Computed values

- ordered Sn0.8Ge0.2S0.8Se1.2 in P3m1, #156, ε_[0001] = +2.4%, uniaxial: HSE06+D3 calculated band gap 0.60 eV
- C3Si in Pmma, +4.5% biaxial strain in the (001) plane: r2SCAN calculated band gap 0.92 eV